{"formula": "AlCr5Se8", "sg": "F-43m", "case": "(111) surface, ending in Cr over Al", "xc": "DFT (r2SCAN)", "work function φ [eV]": 3.69}
{"formula": "Sr2Rh4Sn3Sb", "sg": "P-4m2", "case": "(101) surface, outermost layer RhSb, subsurface RhSn", "xc": "DFT (r2SCAN)", "work function φ [eV]": 4.73}
{"formula": "Y3MgRuIr2Zn2", "sg": "Amm2", "case": "(031) surface, ending in MgZn over RuIr2", "xc": "DFT (r2SCAN)", "work function φ [eV]": 3.98}
{"formula": "tetragonal Fe2B", "sg": "I4/mcm", "case": "(100) surface, ending in B over Fe", "xc": "DFT (r2SCAN)", "work function φ [eV]": 5.12, "observed": "Fe2B (I4/mcm): work function 3.3 eV"}
{"formula": "La2Ni2Al", "sg": "C2/c", "case": "(110) surface, outermost layer Ni, subsurface La", "xc": "DFT (r2SCAN)", "work function φ [eV]": 2.95}
{"formula": "Mn5Co3", "sg": "Cmmm", "case": "(110) surface, outermost layer 2 Mn, subsurface Co", "xc": "DFT (r2SCAN)", "work function φ [eV]": 4.01}
{"formula": "Sr5Bi3", "sg": "P6_3/mcm", "case": "(10-11) surface, outermost layer a half layer of Sr, subsurface Bi", "xc": "r2SCAN+rVV10", "work function φ [eV]": 2.98}
{"formula": "ScFe6Ga6", "sg": "Immm", "case": "(101) surface, outermost layer ScFe2Ga2, subsurface Ga", "xc": "DFT (r2SCAN)", "work function φ [eV]": 4.15}
{"formula": "WMo5Al2", "sg": "P-4m2", "case": "(100) surface, outermost layer a half layer of Mo, subsurface WMoAl", "xc": "DFT (r2SCAN)", "work function φ [eV]": 4.37}
{"formula": "Mo5B2P", "sg": "I4/mcm", "case": "(110) surface, outermost layer Mo2P2, subsurface 2 Mo", "xc": "DFT (r2SCAN)", "work function φ [eV]": 3.94}
{"formula": "Zr2Pd2Au", "sg": "Cmcm", "case": "(100) surface, ending in half a plane of Au over Zr", "xc": "DFT (r2SCAN)", "work function φ [eV]": 4.50}
{"formula": "Ca3MgNi2", "sg": "C2/m", "case": "(201) surface, ending in Ca over Ca and Ni", "xc": "r2SCAN+rVV10", "work function φ [eV]": 2.75}
{"formula": "Y2PdSi2", "sg": "C2/m", "case": "(001) surface, ending in Si over Y", "xc": "DFT (r2SCAN)", "work function φ [eV]": 3.12}
{"formula": "Ba2AgAu4Sb3", "sg": "P-4m2", "case": "(112) surface, outermost layer AuSb, subsurface Ba2AgAu2Sb", "xc": "r2SCAN+rVV10", "work function φ [eV]": 3.86}
{"formula": "Ca2PdPt3Ge4", "sg": "P-4m2", "case": "(001) surface, outermost layer Ca, subsurface Pt", "xc": "DFT (r2SCAN)", "work function φ [eV]": 2.24}
{"formula": "TiFeIrIn", "sg": "F-43m", "case": "(111) surface, outermost layer Fe, subsurface In", "xc": "DFT (r2SCAN)", "work function φ [eV]": 3.74}
{"formula": "CuAuSn", "sg": "I4/mmm", "case": "(101) surface, outermost layer Sn, subsurface Au", "xc": "DFT (r2SCAN)", "work function φ [eV]": 4.38}
{"formula": "monoclinic LaPt2Ge2", "sg": "P2_1/c", "case": "(10-1) surface, outermost layer Pt, subsurface La (out of LaGe) and Ge", "xc": "DFT (r2SCAN)", "work function φ [eV]": 3.12}
{"formula": "YScCu2As4", "sg": "P4mm", "case": "(102) surface, outermost layer a half layer of As, subsurface ScCu", "xc": "DFT (r2SCAN)", "work function φ [eV]": 4.20}
{"formula": "infinite-layer CaCuO2", "case": "(100) surface, outermost layer CaO, subsurface CuO", "xc": "DFT (r2SCAN)", "work function φ [eV]": 3.23}
{"formula": "Sc5Sb4Te", "sg": "Immm", "case": "(011) surface, outermost layer a half layer of Te, subsurface Sc", "xc": "r2SCAN+rVV10", "work function φ [eV]": 3.97}
{"formula": "Fe6SnSi", "sg": "P4/mmm", "case": "(001) surface, ending in 2 Fe over FeSi", "xc": "DFT (r2SCAN)", "work function φ [eV]": 4.33}
{"formula": "TiV2C", "sg": "Cmcm", "case": "(021) surface, outermost layer Ti, subsurface V", "xc": "DFT (r2SCAN)", "work function φ [eV]": 4.17}
{"formula": "La3Ni3Si7", "sg": "Amm2", "case": "(011) surface, outermost layer La, subsurface Si, Ni, Si, La, Si and Ni", "xc": "DFT (r2SCAN)", "work function φ [eV]": 2.88}
{"formula": "skutterudite PrFe4Sb12", "case": "(100) surface, outermost layer PrSb4, subsurface 4 Sb", "xc": "DFT (r2SCAN)", "work function φ [eV]": 4.28}
{"formula": "Cs2PdI2Br4", "sg": "I4/mmm", "case": "(101) surface, outermost layer a half layer of I, subsurface Cs", "xc": "r2SCAN+rVV10", "work function φ [eV]": 5.44}
{"formula": "Ta3VO8", "sg": "Cm", "case": "(001) surface, outermost layer O, subsurface O and TaO", "xc": "DFT (r2SCAN)", "work function φ [eV]": 2.18}
{"formula": "CsCl-type HfPd", "case": "(100) surface, outermost layer Hf, subsurface Pd", "xc": "DFT (r2SCAN)", "work function φ [eV]": 4.21}
{"formula": "γ-Ni31Si12", "case": "(10-11) surface, outermost layer 2 Ni, subsurface NiSi", "xc": "DFT (r2SCAN)", "work function φ [eV]": 4.64}
{"formula": "NbBe12", "sg": "I4/mmm", "case": "(101) surface, ending in Be over 4 Be", "xc": "DFT (r2SCAN)", "work function φ [eV]": 4.89}
{"formula": "Cd2Sn2Sb3As", "sg": "C2", "case": "(100) surface, outermost layer CdSn, subsurface SbAs", "xc": "r2SCAN+rVV10", "work function φ [eV]": 4.20}
{"formula": "Ag3SiSe4", "sg": "I-42m", "case": "(110) surface, outermost layer AgSiSe2, subsurface Se", "xc": "r2SCAN+rVV10", "work function φ [eV]": 5.67}